| formula | space group | theory | result |
|---|---|---|---|
| tetragonal Pd4CuInP | P4/mmm | r2SCAN | abs. cross section per particle volume (small sphere in water, 400–700 nm) 18 μm²/μm³; abs. cross section per particle volume (small sphere in water, 700–1350 nm) 5.7 μm²/μm³ |
| tetragonal Ti5Mn4Au | P4/mmm | r2SCAN | colour parameter L* 78; colour parameter a* -1; b* coordinate in CIELAB colour space 2; CIELAB chroma 2 |
| BaYAuTe2S | Cmcm | r²SCAN+rVV10 | energy above hull (E_hull) 73 meV per atom; cohesive energy Ec 4.65 eV atom⁻¹; mass density 6.87 g/cm3; heat of formation with spin-orbit effects included -1.561 eV atom⁻¹ |
| orthorhombic VRh | Cmmm | r2SCAN | ωp 2.99 eV; Fermi velocity vF (rms) 3.06 ×10⁵ m/s; ρλ 18.3 ×10⁻¹⁶ Ω m²; minimum plasma frequency 1.98 eV; maximum Drude plasma frequency 4.27 eV; best-axis ρλ 8.69 ×10⁻¹⁶ Ω m² |